First-principles data

Crystal; Symmetry; Case; Theory; Result
Al2Cu2SSe3; #5; selenium on the sulfur site, in the growth regime where the defect forms most readily; r2SCAN with HSE06 band edges; formation energy with the Fermi level at midgap -0.02 eV
Nb2NiSe4Te2; #12; -; r2SCAN+rVV10; "E_exf per unit area 20.9 meV Å⁻²; per-atom exfoliation energy 75 meV per atom; monolayer DOS at EF 0.28 per eV per atom; single-layer band overlap 0.54 eV; monolayer work function 5.03 eV"
Pb0.75Mn0.25S; #225; statistically disordered mixed crystal; r2SCAN+rVV10; E_form -0.72 eV per atom
vacancy-ordered double perovskite Cl6Cs2Te; #225; (331) face, terminated by 2 Cl (out of CsCl3), with CsCl (out of CsCl3) and Te beneath; r2SCAN+rVV10; surface energy γ 0.19 J/m²